Calculated properties

GaSb (F-43m) with Sn on 6.25% of the Ga sites (1.1×10²¹ cm⁻³) (periodic array of neutral dopants, at the undoped r2SCAN+rVV10 lattice, no spin-orbit coupling) was studied in LAK on r2SCAN geometries (remark: not checked against measurements), where its energy of the L valley above the CBM (undoped) equals 0.132 eV, its change with doping in the height of the L valley above the conduction band edge equals -0.006 eV, its undoped-host conduction valley offset from the CBM at 0.81 along Γ→X equals 0.467 eV and its energy shift upon doping of the conduction valley at 0.81 of the Γ–X distance, measured from the band edge equals -0.044 eV.